First-principles data

According to DFT (PBEsol), an Os4AlSi3(111) slab [P4/mmm, No. 123] has a workfunction of 5.02 eV.

At the r2SCAN meta-GGA level, the (001) surface of ScTi4C4O [P42/m] shows a workfunction of 3.69 eV.

At the r2SCAN meta-GGA level, a Fe4CoGa2(10-17) slab [R-3m, No. 166] shows a workfunction of 4.66 eV.

At the r2SCAN+rVV10 level, a Ti6PbTe(111) slab [Pm-3, No. 200] shows a workfunction of 3.75 eV.

According to r2SCAN meta-GGA, a MnCoSi4(102) slab [I41/acd, No. 142] (without spin polarization) has a workfunction of 4.98 eV.

At the r2SCAN+rVV10 level, a NaCl-type GaTe(311) slab shows a workfunction of 4.94 eV.

At the r2SCAN meta-GGA level, a Sc3AsSe2(103) slab [Immm, No. 71] shows a workfunction of 3.17 eV.

At the r2SCAN meta-GGA level, a L11 PtAg(01-12) slab shows a workfunction of 4.93 eV.

At the r2SCAN meta-GGA level, the (001) surface of ZrTi3N3 [C2/m] shows a workfunction of 3.52 eV.

At the r2SCAN meta-GGA level, a KAu5(30-31) slab [P6/mmm, No. 191] shows a workfunction of 4.10 eV.

At the r2SCAN meta-GGA level, a Sc6Sn2O(0001) slab [P-3m1, No. 164] shows a workfunction of 3.66 eV.

At the r2SCAN meta-GGA level, the (01-12) surface of PtAu4 [R-3m] shows a workfunction of 5.28 eV.

According to r2SCAN+rVV10, the (10-10) surface of ScS [P63/mmc] has a workfunction of 3.69 eV.

At the r2SCAN meta-GGA level, the (110) surface of Ba2ScIrO6 [Fm-3m] shows a workfunction of 4.33 eV.

At the r2SCAN meta-GGA level, a Cu5CdSn2Te4Se4(101) slab [P-42m, No. 111] shows a workfunction of 5.04 eV.

At the r2SCAN meta-GGA level, an YZnGa2(001) slab [Cmcm, No. 63] shows a workfunction of 4.31 eV.

At the r2SCAN+rVV10 level, a Pt2GeTe(010) slab [Pmc21, No. 26] shows a workfunction of 4.66 eV.

At the r2SCAN meta-GGA level, a Li2RuSi3(10-10) slab [P63/mmc, No. 194] shows a workfunction of 3.69 eV.

According to r2SCAN+rVV10, a rock salt LaP(100) slab [Fm-3m, No. 225] has a workfunction of 3.84 eV.

At the r2SCAN meta-GGA level, a Ti3TaN4(01-15) slab [R-3m, No. 166] shows a workfunction of 3.41 eV.

At the r2SCAN meta-GGA level, a V4NiB4(31-1) slab [C2/m, No. 12] (without spin polarization) shows a workfunction of 4.78 eV.

According to r2SCAN+rVV10, a Ti3Ru2OsP3(132) slab [Pnma, No. 62] has a workfunction of 4.44 eV.

According to r2SCAN meta-GGA, the (10-14) surface of HfTaC2 [R-3m] has a workfunction of 3.46 eV.

According to r2SCAN meta-GGA, a NdCrB4(101) slab [Pbam, No. 55] has a workfunction of 3.69 eV.